Simulation summary

At the DFT (r2SCAN) level, NiAs-type manganese antimonide in No. 194 shows an Im ε_inter at ħω = 3 eV of 10 and an Im ε_inter at ħω = 5 eV of 10.
According to hybrid DFT (HSE06), Ag5InF8 in No. 82 has a calculated energy gap of 1.88 eV.